DFT (r2SCAN) run on Zn_Hf point defect close to the interface of amorphous HfO2 on amorphous In3GaZn2O8, a-HfO2 side, 2.0 Å from interface 1, site with 8 O nearest neighbors (remark: one site in one model; a metastable level in HSE06; includes a wider rearrangement of the stack; not converged with the cell's size; the same calculation in HSE06 missed its lab check) finished: E(-1/-2) − E_V, with E_V of amorphous In3GaZn2O8 = 0.45 eV
HISS run on interstitial O atom in the vicinity of the a-Al2O3/a-In3GaZn2O8 interface, 2.8 Å from interface 1 on the amorphous In3GaZn2O8 side, bonds to 1 In, 1 O, 1 Zn in charge state +2 and to 1 Al, 2 In, 1 Zn in charge state -2 (remark: one site in one model; the glass itself may hold the carrier; not converged with the cell's size; the same calculation in HSE06 missed its lab check) finished: E(+2/+1) − E_V, with E_V of amorphous In3GaZn2O8 = 0.31 eV